Computed values

trigonal NaNiO6I (11-20) [P312, trigonal], 9.9 Å slab / hybrid DFT (HSE06) / net spin moment 0.11 μB/atom
Fe5Ni, thin film exposing the (010) face, roughly 15 Å in thickness, a {110} face of the cubic parent, outermost iron substituted with chromium / hybrid DFT (HSE06) (remark: doubtful: the result may owe much to the strain of another method's geometry) / net spin moment 2.55 μB/atom